DFT results

crystal & space group & system & method & mean electron mass [m_e] \\
\hline
orthorhombic CaBr$_2$ & - & - & DFT (PBEsol) & 0.78 \\
W$_2$MoS$_6$ (tungsten molybdenum sulfide) & - & two-dimensional structure, uniaxial ε = +1.2% along the shortest lattice translation & GFN1-xTB (tight binding) & 0.46 \\
NaSi (sodium silicide) & No. 15 & biaxial ε$_∥$ = +0.8%, (001) plane & DFT (PBEsol) & 0.30 \\
Mg$_3$Zn$_2$O$_5$ (magnesium zinc oxide) & No. 166 & - & r2SCAN+rVV10 & 0.36 \\
TeI$_2$ & No. 136 & - & rSCAN & 0.55 \\
ZrSi$_4$C$_5$ & No. 156 & - & DFT (PBEsol) & 0.27 \\
Pb$_2$HfGeN$_4$ & No. 8 & +3% strain applied along the [100] axis & WC & 0.52 \\
Zn$_6$S$_3$SeTe$_2$ & No. 156 & +1.6% biaxial strain parallel to (0001), zero out-of-plane strain & DFT (PBE) & 0.13 \\